DFT results

1. Ni(111) on a CaMoO₄(001) substrate: r²SCAN+rVV10 (remark: this method failed a lab check: a work of adhesion's change between two substrates) work of separation 0.920 J/m², work of adhesion (at most twice the metal's surface energy) 0.917 J/m², contact angle 129 degrees
2. SrCaSn(100) on top of AlN(101̄0): r²SCAN+rVV10 work of separation 1.54 J/m², shortest distance across 2.39 Å, interface dipole -1.20 eV
3. ZrRu(111) on top of WSi₂(110): r²SCAN+rVV10 work of separation 4.90 J/m², shortest distance across 2.37 Å, contact potential -0.253 eV
4. SrSn₂As₂(0001) on top of Ru₇B₃(0001): r²SCAN+rVV10 work of separation 3.01 J/m², shortest distance across 2.52 Å, contact potential -0.857 eV
5. Sc₂Si₂O₇(110) on top of Sr₃P₂O₈(0001): r²SCAN+rVV10 work of separation 0.778 J/m², shortest distance across 2.17 Å, interface dipole 2.64 eV
6. Ni(001) on a KCl(110) substrate: r²SCAN+rVV10 (remark: this method failed a lab check: a work of adhesion's change between two substrates) work of separation 0.660 J/m², work of adhesion (at most twice the metal's surface energy) 0.661 J/m², contact angle 141 degrees
7. I4/mcm V5Si3(100) on Im-3m Mo(100): r²SCAN+rVV10 work of separation 5.02 J/m², shortest distance across 2.24 Å, contact potential -0.307 eV
8. CaO₂(001) on top of NaRhO₂(0001): r²SCAN+rVV10 work of separation 0.494 J/m², shortest distance across 2.42 Å, interface dipole 0.475 eV